First-principles data

| compound | symmetry | system | method | remark | result |
|---|---|---|---|---|---|
| clean (100) surface of TiN | - | reaction Ru(C6H6)(chd) → Ru(chd)* + C6H6* (Ru(C6H6)(chd) = (benzene)(1,3-cyclohexadiene)ruthenium) at a full inhibitor layer of bis(dimethylamino)dimethylsilane (bound by SiMe2(NMe2)2 → SiC4H12N* + C2H6N*; 1.1 per nm²), surface cell area 1.78 nm², p = 10 Pa | transition-state theory on optB88-vdW//r²SCAN+rVV10 | not checked against measurements; an unconfirmed saddle; its electronic state is in doubt; with estimated vibrations | Arrhenius activation energy of the reaction from the adsorbed state (250 °C) 1.68 eV; log10 of the rate constant of the reaction from the adsorbed state in s⁻¹ (250 °C) -3.2; log10 of the reverse rate constant in s⁻¹ (250 °C) -0.3; log10 of the forward rate per site in s⁻¹, ignoring the reverse reaction (250 °C) -9.5 |
| TiAl | P4/mmm, #123 | (111) superlattice intrinsic stacking fault, fault vector 1/6[11-2], 2% in-plane biaxial tensile strain | LDA on r²SCAN geometries | the same calculation in r2SCAN missed its lab check | fault energy 136 mJ/m² |
| YAG (Y3Al5O12) | Ia-3d, #230 | substitutional In on the Y site (In_Y) | r2SCAN | - | Bader charge of the In atom (defect charge 0) 2.00 e |
| amorphous In-Ga oxide (In:Ga = 1:5) | - | O atom (bonded to 1 In and 2 Ga; 2.69 Å from the defect) at interstitial H (charge +1; as a hydroxyl; nearest metals Ga at 2.4 Å, Ga at 2.5 Å, In at 2.5 Å, Ga at 2.8 Å and Ga at 2.9 Å) | r2SCAN | not checked against measurements; a learned potential made the glass; without the cell's charged background, about 0.2 eV higher per unit of positive charge; with the core hole its sign may differ | initial-state O 1s binding-energy shift (relative to its element's mean in the defect-free film) 0.16 eV; initial-state O 1s binding-energy shift (relative to the same atom without the defect) 0.24 eV |
| Si(001) surface with a 2×1 surface unit cell and H termination | - | reaction Si2H6(g) + H* → SiH3* + SiH4(g) (exchange with a surface group; the molecule's Si atom gives one of its own H atoms to the leaving group, and takes the surface's) at a surface Si atom, in-plane supercell area 2.36 nm² | r²SCAN+rVV10 | not checked against measurements | activation barrier (from the adsorbed state) 1.87 eV; transition-state energy (relative to the separated reactants) 1.53 eV; reverse barrier (from the adsorbed products) 1.96 eV; overall barrier (largest rise from any state to a later one, desorption included) 1.87 eV |
| dissociative electron attachment to gas-phase TaBr producing Ta⁻ and Br | - | - | r²SCAN-D4//ωB97X-D3(BJ) | not checked against measurements; includes a large, rough spin-orbit shift; a ground state's spin is unsure; an atom's spin-orbit lowering may be too small | thermochemical threshold energy at 0 K 3.54 eV |
| gaseous Ru(acac)(CO) | - | name: (acetylacetonato)(carbonyl)ruthenium | B2GP-PLYP-D3(BJ)//ωB97X-D3(BJ) | not checked against measurements; a ground state's spin is unsure | adiabatic electron affinity 1.43 eV |
| decomposition of adsorbed MoO(C2H5)F3 to adsorbed MoOF3 and adsorbed C2H5 on the Mo(110) surface | - | - | RPBE//rev-vdW-DF2 | - | activation barrier from the adsorbed reactant 0.52 eV |
| monoclinic (P21/c) ZrO2 with Y on 6.25% of the cation sites and compensating vacancies on 1.56% of the O sites | - | clamped to the polar phase's (001) plane at +2% biaxial strain, in its own lowest orientation, one quasi-random Zr30Y2O63 cell | r²SCAN+rVV10 | - | effective coordination number of Y 6.8; mean bond length of Y 2.270 Å; effective coordination number of Zr 6.6; mean bond length of Zr 2.137 Å; effective coordination number of O 3.4; mean bond length of O 2.145 Å |
| [BF2(OH)2]⁻ = [BOF2(OH)]²⁻ + H⁺ (aqueous) | - | - | ωB97M-V/SMD//B3LYP-D4 with 12 explicit outer waters | this method missed its lab check; the method's mean absolute error on like measurements is 1.6 log units | pKa at 25 °C 17.2; standard Gibbs energy of reaction at 25 °C 98.3 kJ/mol |
| monoclinic HfO2 | P21/c | Sr on Hf's site, net spin 2 μB at charge +2 and 1 μB at charge +1, in a metastable form at charge +2 | HISS | such values missed their lab check | effective phonon energy (charge +2, along the +2/+1 configuration coordinate) 26 meV; relaxation energy (charge +1, from the geometry of charge +2) 1.51 eV; Huang Rhys factor (charge +1, from the geometry of charge +2) 47; effective phonon energy (charge +1, along the +2/+1 configuration coordinate) 28 meV; emission width at 0 K (electron capture at charge +2) 0.56 eV |
| the gas-phase reaction Mo(NtBu)2(Me-amd)2 + NH3 → Mo(NtBu)2(NH2)(Me-amd) + HMe-amd | - | Me-amd: N,N'-dimethylacetamidinato | transition-state theory on PBE0-D3(BJ)//ωB97M-V | not checked against measurements; the saddle lies below the separated products; the barrier from the reactants' complex may be much higher | log10 of the rate per molecule in s⁻¹ under 100 Pa of the co-reactant (200 °C) -1.2; log10 of the rate per molecule in s⁻¹ under 100 Pa of the co-reactant (300 °C) -0.8; log10 of the rate per molecule in s⁻¹ under 100 Pa of the co-reactant (400 °C) -0.5 |
| TiSi2O6 in non-crystalline form | - | reaction Ti-O + H2O → Ti-OH + H-O of one molecule with one Ti-O bond, minimum encountered when sampling such bonds | rev-vdW-DF2 on r²SCAN+rVV10 geometries | the same calculation in r2SCAN+rVV10 missed its lab check on reaction energies; a learned potential made the glass; the search is unsure in glasses with a metal | reaction energy (from the free gas and the empty glass, negative if favourable) -1.34 eV |
| the reaction Al(Me-amd)(CH3)2* → Al(Me-amd)(CH3)* + CH3* on Al/Sc-terminated Al3Sc(111) | - | Me-amd: N,N'-dimethylacetamidinate | rev-vdW-DF2 | - | Al-C distance in the transition state (breaking bond) 2.17 Å; magnitude of the transition state's imaginary frequency (rigid slab) 91 cm-1; net Bader charge on the adsorbate in the transition state -0.39 e; zero-point correction to the forward barrier -0.07 eV |
| subsurface fluorine occupying an interstitial position in Si-terminated CoSi2(111) | - | weakest-bound F at 4.0 atoms/nm² (2/cell), most stable subsurface site at depth ≤ 2.58 Å, others still adsorbed | RPBE on rescaled rev-vdW-DF2 geometries | the same calculation in rev-vdW-DF2 missed its lab check on pure metals; the thin clean slab is slightly more stable with its upper planes slid; metastable, as a structure with a displaced host atom lies lower | energy relative to F on the surface 3.73 eV |
| Pd/Si-terminated Fe2P-type Pd2Si(0001) roughened by a half-monolayer strip of its own atoms between two straight steps | - | cut with its top layer 1.75 Å above the next (Pd/Si) layer, termination variant 1, steps about 11.2 Å apart, 145 Å² surface cell | LAK + Boltzmann transport | the same calculation in r2SCAN missed its lab check on pure metals | diffuseness 1 - p of electron scattering (share of drift momentum lost, 0 if specular) 0.576; added resistivity times thickness per surface of a thick film (averaged over current directions) 27.72 μΩ cm nm; added resistivity times thickness per surface of a thick film (current along [11-20], parallel to the steps) 18.45 μΩ cm nm; added resistivity times thickness per surface of a thick film (current along [1-100], across the steps) 36.81 μΩ cm nm |
| amorphous In-Zn oxide (In:Zn = 1:5) | - | In atom (bonded to 5 O; to 6 O without the defect; 2.51 Å from the defect) (the lower in coupling of 2 such) at an O vacancy (charge +2; the missing O was bonded to 3 In and 2 Zn; nearest metals In at 2.5 Å, In at 2.5 Å, Zn at 2.5 Å, In at 2.6 Å and Zn at 2.7 Å) | HSE06 on r²SCAN geometries | such values missed their lab check, which had only other elements; a learned potential made the glass | quadrupole coupling C_Q of ¹¹⁵In 112 MHz |
| MeSO3H adsorbed on β-Si3N4(0001) with 6.0 F and 6.0 NH per nm² | - | molecular adsorbate, areal density 0.67 nm⁻² | r²SCAN+rVV10 | - | deformation energy of the surface 0.08 eV; deformation energy of the adsorbate 0.04 eV; interaction energy of the deformed adsorbate and surface -0.85 eV; nonlocal dispersion term of the adsorption energy -0.27 eV |
| MgO | - | substitutional Au on the Mg site (Au_Mg), q = -1 | r²SCAN + T-matrix | not checked against measurements; the defect's scattering is probably a little low; a weak resonance can come from the cell's size | resonant phonon-scattering frequency 1.8 THz |
| otherwise H-terminated Ge(001)-(2×1) | - | reaction SiH2* → Si* + H2(g) (elimination from an adsorbed fragment; the group's H leaves with one of its own H atoms) bridging the two atoms of one dimer (Ge and Ge), in-plane supercell area 2.56 nm² | r²SCAN+rVV10 | - | zero-point correction to the reaction energy (to the separated products) -0.15 eV |
| Au | - | substitutional Ni dopant (Ni_Au) | PBEsol | this method missed its lab check | relaxation volume -6.0 Å³; slope of the formation energy with tensile biaxial strain in the (111) plane 41 meV/%; slope of the formation energy with tensile strain under uniaxial stress along [100] 5 meV/% |
| gaseous Cu(nacnac)(SMe2) | - | nacnac: N,N'-dimethyl-2,4-pentanediiminato | PBE0-D3(BJ) | - | shortest Cu-N distance (centre to ligand) 1.925 Å; longest Cu-N distance (centre to ligand) 1.928 Å; Cu-S distance (centre to ligand) 2.146 Å; intrinsic atomic orbital charge on the central Cu 0.63 e; Bader charge on the central Cu 0.56 e |
| Ru | P63/mmc, #194 | Ga substituting for Ru at the unstable stacking fault for 1/3[1-100] slip on (0001) | PBEsol on r²SCAN geometries | not checked against measurements; the reference site may not be converged | segregation energy (on the site nearest the fault plane, negative if bound) -0.599 eV |
| clean (0001) surface of cobalt | - | reaction Ru(tmm)(CO)3 → Ru(tmm)(CO)2* + CO* (Ru(tmm)(CO)3 = tricarbonyl(trimethylenemethane)ruthenium) at a full inhibitor layer of 3-hexyne (bound by hexyne → C6H9* + ½ H2; 3.4 per nm²), surface cell area 1.47 nm², p = 10 Pa | transition-state theory on optB88-vdW//r²SCAN+rVV10 | not checked against measurements; from a constrained structure, not a true saddle; the top may be a constrained point on the way into the layer; with estimated vibrations | log10 of the rate constant of the reaction from the adsorbed state in s⁻¹ (250 °C) -11.2 |